Calculated properties

## WZ aluminum arsenide(10$\bar{1}$0) surface, 13.9-Å-thick slab
DFT-PBEsol results
mean distance to the nearest neighbour: 2.433 Å
distance between the film's outermost nuclei: 12.10 Å
shortest distance between two atoms: 2.362 Å

## orthorhombic FeCoB(0 1 0) surface (space group Pbcm), 10.1-Å-thick slab
DFT-PBE results
mean distance to the nearest neighbour: 2.059 Å
distance between the film's outermost nuclei: 9.058 Å
shortest distance between two atoms: 1.869 Å

## orthorhombic PdNiGe$_{2}$(1 0 0) surface (space group Pmn2$_{1}$), 7.1-Å-thick slab
DFT-PBE results
mean distance to the nearest neighbour: 2.393 Å
distance between the film's outermost nuclei: 5.307 Å
shortest distance between two atoms: 2.315 Å

## CaCdS2O8 (space group Amm2), (010) surface, 10.4 Å film
DFT-PBEsol results
mean distance to the nearest neighbour: 1.623 Å
distance between the film's outermost nuclei: 9.300 Å
shortest distance between two atoms: 1.464 Å

## tetragonal PtNi$_{3}$Al$_{4}$(1 1 0) surface (space group P4/mmm), 8.2-Å-thick slab
DFT-PBEsol results
mean distance to the nearest neighbour: 2.453 Å
distance between the film's outermost nuclei: 6.425 Å
shortest distance between two atoms: 2.364 Å

## hexagonal MgLu(11$\bar{2}$0) surface (space group P$\bar{6}$m2), 4.9-Å-thick slab
DFT-PBEsol results
mean distance to the nearest neighbour: 3.202 Å
distance between the film's outermost nuclei: 3.246 Å
shortest distance between two atoms: 3.161 Å

## orthorhombic TiNbB$_{2}$(0 1 0) surface (space group Amm2), 4.9-Å-thick slab
DFT (r2SCAN) results
mean distance to the nearest neighbour: 2.036 Å
distance between the film's outermost nuclei: 3.152 Å
shortest distance between two atoms: 1.743 Å

## orthorhombic TaWMo(1 0 0) surface (space group Fmm2), 4.7-Å-thick slab
DFT (LDA) results
mean distance to the nearest neighbour: 2.518 Å
distance between the film's outermost nuclei: 2.981 Å
shortest distance between two atoms: 2.471 Å